With r2SCAN+rVV10, we obtain for the etch step (*Si)GeH3 → *SiH + GeH2(g) (GeH2 leaving; once the site has reacted with 2 H2) on Si0.5Ge0.5(100)-(2×1), with one H on each dimer atom (at the Ge that starts bonded to H at 1.53, H at 1.53, H at 1.54 and Si at 2.40 Å, whose 1.53 Å bond breaks, whose 2.40 Å bond breaks, 1.22 nm² cell) (remark: one random arrangement of the alloy; the saddle covers only part of the step) a Si-H distance at the transition state (a bond that the reaction forms) of 1.85 Å, a germanium–hydrogen separation in the transition state for the bond that breaks of 1.72 Å, a germanium–silicon separation in the transition state for the bond that breaks of 2.43 Å and a lower bound on the wavenumber of the unstable (imaginary) mode at the TS of 387 cm-1.

Calculations on the reaction SiH3(g) + H* → SiH4(g) (abstraction by a radical) at a surface Si atom on H-covered 3C-SiC(001)-2×1 (1.52 nm² cell) with r2SCAN+rVV10 yield a TS distance between the Si and H atoms that become bonded of 1.86 Å, a transition-state interatomic distance of the Si–H bond broken in the reaction of 1.66 Å and a ν_i(TS), lower bound of 554 cm-1.